Simulation summary

| formula | symmetry | system | functional | density of states within about 0.2 eV of the Fermi energy [states/eV per atom] |
|---|---|---|---|---|
| cubic TiMoMn4 | F-43m, cubic | - | LDA+SOC | 1.636 |
| Ru | Pm-3n | - | HSE | 0.707 |
| Mo4Cu3 | Fmmm | - | vdW-DF2 | 0.637 |
| tetragonal Mg2Y3 | P4/mmm, tetragonal | P = 3 GPa | GGA-PBEsol | 1.216 |